Calculated properties

We ran DFT (PBE) on tetragonal CdMgZn2Se4 in P-42m and found that its electron effective mass is 0.11 mₑ.

When tetragonal GaAlP2 in P-4m2 is calculated with DFT (LDA), the electron effective mass is 0.33 mₑ.

We ran DFT (LDA) on trigonal BeZn5O6 in P31m and found that its electron effective mass is 0.20 mₑ.

We ran DFT (PBEsol) on SnMoO5 in Pmc21 and found that its electron effective mass is 1.41 mₑ.

We ran DFT (PBEsol) on Zn3CdTeSe2S in Cm and found that its electron effective mass is 0.09 mₑ.

When a sheet of monoclinic HfZrSe4 in C2/m (2L) is calculated with r2SCAN+D3(BJ) (remark: doubtful), the electron effective mass is 0.39 mₑ.

We ran DFT (LDA) on a sheet of In2SeS in P-3m1 (1 layer) and found that its electron effective mass is 0.20 mₑ.

When trigonal Sc2Ge2S5 in P-3m1 is calculated with rev-vdW-DF2, the electron effective mass is 0.38 mₑ.

When tetragonal Cs2TeBrCl5 in I4mm is calculated with DFT (PBEsol), the electron effective mass is 0.57 mₑ.

We ran DFT (LDA) on a sheet of ScBiSb2Te6 in Cm (1 layer) (remark: doubtful) and found that its electron effective mass is 0.16 mₑ.

When monoclinic Ga2Al4As3Sb3 in Pm is calculated with PW91, the electron effective mass is 0.06 mₑ.

When tetragonal Hf2ZrSnO8 in I-42m is calculated with PBE+D3(BJ), the electron effective mass is 0.86 mₑ.

When monoclinic Mg9Zn2CdO12 in C2/m is calculated with vdW-DF, the electron effective mass is 0.35 mₑ.

When MgSiO3 in R3c is calculated with DFT (PBEsol), the electron effective mass is 0.43 mₑ.

When Pb3Hf2TiO9 in Cm is calculated with DFT (PBEsol) (remark: doubtful), the electron effective mass is 1.33 mₑ.

When cubic Al4Sb3As in P-43m is calculated with DFT (LDA), the electron effective mass is 0.16 mₑ.